First-principles data

crystal & space group & system & functional & remark & result \\
\hline
monoclinic Sn$_{5}$Pb$_{3}$Si$_{2}$ & #8 & - & r2SCAN & - & ρ 6.291 g/cm3; mean nearest-neighbor separation 2.730 Å; lattice parameter a 15.09 Å; b-axis lattice constant 4.531 Å; c lattice constant 11.22 Å; conventional unit cell angle β 119.0 deg \\
cubic ordered Mg$_{0.25}$Zn$_{0.75}$Se & #215 & - & GLLB-SC & - & CBM effective mass 0.15 m0 \\
tetragonal MgCeSn & #139 & ε$_{biax}$ = +2% in the (100) plane & PBEsol & - & softest optical mode frequency at q = 0 (negative if unstable) 58.76 cm^-1 \\
rhombohedral aluminum monotelluride (AlTe) & #166 & initial symmetry R$\bar{3}$m & rev-vdW-DF2 & doubtful: two programs disagree under rev-vdW-DF2 & lattice contribution to the c-axis thermal conductivity at room temperature 1.512 W m-1 K-1 \\
monoclinic TaAu$_{2}$ & #11 & - & r2SCAN & - & volume 17.3 Å³ per atom \\
TiV3Mo2C3 & P3m1 & - & LDA & - & density of states within about 0.2 eV of the Fermi energy 0.621 states/eV per atom \\
tetragonal NaK$_{2}$I$_{3}$ & #139 & - & PBEsol & - & Θ$_{D}$ (elastic) 137.8 K \\
hexagonal LuNbN$_{2}$ & #194 & - & HSE06 & - & volume 11.6 Å³ per atom \\
Pb5Se4Te & R-3m & +2% biaxial strain in the (0001) plane & PBEsol & - & softest optical mode frequency at q = 0 (negative if unstable) 27.20 cm^-1 \\
MgTiN2 & R-3m & +3% biaxial strain in the (0001) plane & WC & - & theoretical band gap 0.48 eV \\
orthorhombic ordered Sc$_{0.5}$In$_{0.5}$N & #59 & pressure: 6 GPa & r2SCAN & - & theoretical E$_{g}$ (direct) 2.435 eV \\
hexagonal AgYZn$_{4}$ & #191 & - & HISS & - & density of states within about 0.2 eV of the Fermi energy 0.304 states/eV per atom \\